Computed values

Cl at the (530)[001] Σ17 symmetric tilt GB in bcc W, solute concentration at the boundary of 1 atom/0.88 nm²
functional: r²SCAN
remark: not checked against measurements
free-surface segregation energy from a substitutional site in bulk W (negative if bound) (solute left where the cleavage finds it): -7.24 eV